Calculated properties

HSE06 hybrid DFT gives F interstitial in 2:1:1 (In:Ga:Zn) amorphous In-Ga-Zn oxide (mean over 3 sites with 2 In around the defect's anion, Fermi level at the conduction band minimum, against ½F2) (remark: a learned potential made the glass; not checked against measurements) a formation energy of the defect in the -1 charge state of -3.12 eV. r2SCAN meta-GGA gives an O atom (bonded to 2 In and 2 Ga; 3.34 Å from the defect) at an O vacancy (charge 0; the missing O was bonded to 1 In and 2 Ga; nearest metals In at 1.8 Å, Ga at 1.8 Å, Ga at 2.7 Å, Ga at 3.0 Å and In at 3.6 Å) in In-Ga-O in the amorphous phase (In:Ga at. ratio 2:1) (remark: not checked against measurements; a learned potential made the glass; the structure isn't a minimum in HSE06; it may ionize in a larger cell; with the core hole its sign may differ) an O 1s binding energy shift without final-state effects, relative to the O average in the defect-free film of 0.26 eV and a ΔEB(O 1s, initial state) with respect to the same site in the defect-free cell of -0.12 eV. HSE06 on r²SCAN geometries (VASP) gives interstitial helium at a coherent (111) twin boundary in cubic BAs in F4̄3m, No. 216 (twinned by rotation, not reflection, net charge 0) (remark: not checked against measurements) an E_seg at the most favorable fault site, negative for attraction to the fault of -0.414 eV. optB88-vdW on rev-vdW-DF2 geometries predicts that an ordered monolayer of the phosphonic acid C7H9O3P (R-PO(OH)2 → RPO3H* + ½ H2, R = benzyl) on bare Ni(111) substrate (areal density 4.81 nm⁻², 2-molecule supercell) (remark: not checked against measurements; uncertain by about 0.2 μB) has a spin moment of the ferromagnetic slab after coating minus that before of 0.2 μB per molecule. HSE06 ΔSCF predicts that an O atom (bonded to 2 Si at 1.61 to 1.65 Å with an angle of 145°; 4.0 Å from the defect's centre; 0.4 Å into the amorphous SiO2 from the interface) at interstitial O (charge 0; 2.0 Å into the Si from the interface) in a stack of SiO₂/Si(110) stack (remark: atoms' shifts narrowly missed their lab check; one small model of the interface) has an O 1s binding energy shift with respect to the same atom without the defect of 0.09 eV. HISS predicts that Na on C's site in C in Fd-3m (net spin 0 μB at charge +1 and 1 μB at charge 0, in a metastable form at charge 0) (remark: the spin is unsure; may be a broken-symmetry spin state) has a ΔQ (+1/0) of 1.57 amu^½ Å and a largest single-atom relaxation between charge states +1 and 0 of 0.28 Å. r²SCAN+rVV10 predicts that a surface N atom (bonded to 5 Ti, and to Ga of the adsorbate; 0.1 Å below the adsorbate-free surface's top heavy atom) beside the adsorbed product of the step GaMe3 → GaMe2* + Me* on clean TiN(100) (coverage 0.86 × 10¹⁴ cm⁻²) (remark: the program warned about the relaxation's electronic state; the product may have lower forms) has a minimum bond distance r_min(N–Ti) of 2.08 Å, a d_max(N–Ti) of 2.23 Å and a N–Ga(ads) bond length of 2.14 Å. transition-state theory on HSE06-D3(BJ)//r²SCAN+rVV10 with a CCSD(T) cluster correction predicts that the reaction N-GaEt2* + N2H4 → N-GaEt(NHNH2)* + C2H6 (co-reactant's ligand exchange; following N-H* + GaEt3 → N-GaEt2* + C2H6; the grafted Ga is bonded to one N and one NH2 of the surface) on (0001) surface of β-Si₃N₄ covered with NH₂ (6.0 nm⁻²) and NH (6.0 nm⁻²) (1.50 nm² supercell) (remark: r2SCAN+rVV10 missed its lab check on barriers) has a log_10 k(100 °C) for barrier crossing by the adsorbed reactant (k in s⁻¹) of -10.9, a log_10 k(200 °C) for barrier crossing by the adsorbed reactant (k in s⁻¹) of -5.8, a log_10 k(300 °C) for barrier crossing by the adsorbed reactant (k in s⁻¹) of -2.5 and a log_10 k(400 °C) for barrier crossing by the adsorbed reactant (k in s⁻¹) of -0.1. PBEsol on r²SCAN geometries predicts that an Os atom occupying a vanadium lattice site (Os_V) in trigonal V₂N in P3̄1m, No. 162 (rich limits from the elemental reference phases or the onset of spontaneous vacancy formation, neglecting secondary compound phases) (remark: not checked against measurements) has a solution energy of Os under V-rich conditions, relative to bulk Os of 2.46 eV and a solution energy of Os under N-rich conditions, relative to bulk Os of 0.78 eV. GGA-PBEsol gives Na segregated at the Σ5 (310)[001] symmetric tilt grain boundary in fcc Cu (one segregated atom for every 0.81 nm² of boundary) (remark: the same calculation in r2SCAN missed its lab check) an energy change on moving the solute from a substitutional site in bulk Cu to the most stable segregation site of -1.30 eV. r2SCAN meta-GGA predicts that an In atom (bonded to 4 O and 1 H; to 5 O without the defect; 2.04 Å from the defect) at an O vacancy holding two H (charge 0; as two H on metals; the missing O was bonded to 3 In; nearest metals In at 2.2 Å, In at 2.3 Å, In at 2.4 Å, In at 3.2 Å and In at 3.2 Å) in In₂O₃ in the amorphous phase (remark: such values missed their lab check, which had only other elements; a learned potential made the glass) has a ¹¹⁵In quadrupolar coupling constant C_Q of -261 MHz and an EFG asymmetry parameter η of 0.10. HSE06 hybrid DFT predicts that a Si vacancy near the Si₂N₂O/Si(001) interface (depth 2.1 Å in Si (interface 2), site coordinated by 4 Si) (remark: one site in one model; one charge is only metastable; this method missed its lab check) has an unrelaxed charge transition level (+2 → +1, initial-state geometry) with respect to the valence band top of Si of 0.10 eV, an energy gained by relaxing the defect in charge state +1 from the geometry of charge state +2 of 0.29 eV and a ΔQ (+2/+1) of 2.5 amu^½ Å. GGA-PBEsol gives a single Na atom adsorbed on Mo(100) a nearest-neighbour distance to Mo at the preferred adsorption site of 3.31 Å, a vertical adatom height in the most favourable adsorption site, referenced to the clean surface's outermost atom of 2.50 Å, a Bader charge at the preferred adsorption site of 0.71 e and a size of the adatom's Hirshfeld spin moment at its lowest-energy binding site of 0.00 Bohr magnetons. r²SCAN+rVV10//rev-vdW-DF2 predicts that the elementary step NbF₅* → NbF₄* + F* on the Si-terminated (101̄2) surface of NbSi₂ at a preadsorbed Si coverage of 13.7 nm⁻² (surface cell area 1.53 nm²) (remark: the same calculation in rev-vdW-DF2 missed its lab check on clean surfaces' barriers; the layer has a lower arrangement that the search missed) has a transition-state energy relative to the gas-phase reactant of -1.06 eV and a transition-state destabilisation relative to the clean surface, both energies referenced to the gas (positive = less stable) of -0.08 eV. r²SCAN on HSE06 geometries gives O on As's site next to interstitial H in zinc-blende GaAs in F-43m (charge +1, spin 1/2, about Cs symmetry, nucleus: As with 4 Ga at 2.43 to 2.45 Å, 2.43 Å from the atom with the most spin, mean of 2 alike) (remark: this charge is never the stable one; the isotropic part lacks core polarization; in a test radical the isotropic part was over 25% off the all-electron value) a Fermi contact hyperfine constant of ⁷⁵As of 50.2 MHz and an axial hyperfine interaction parameter b for ⁷⁵As (where A∥ = a + 2b) of 17.3 MHz. PBEsol on r²SCAN geometries gives Cr migration by the vacancy mechanism in Nb2N in P-31m (on Nb's site, paired with a vacancy of Nb) (remark: not checked against measurements) a solute–vacancy binding energy (positive = attractive) of 0.31 eV.